## BaCaMg4P4 (space group Cmmm)
LAK results
remark: doubtful: it includes the strain energy of another functional's geometry
energy of formation: -0.92 eV/atom

## ordered W0.5Mo0.5O3 (space group P3m1), ordered P3m1 structure with 33% unlike-atom pairs
hybrid DFT (HSE06) results
energy of formation: -2.01 eV/atom

## Hf3CoNi2Si3 (space group P3m1)
RPA@r2SCAN results
energy of formation: -0.37 eV/atom

## Mg2RhAl (space group P63/mmc)
TPSS results
energy of formation: -0.43 eV/atom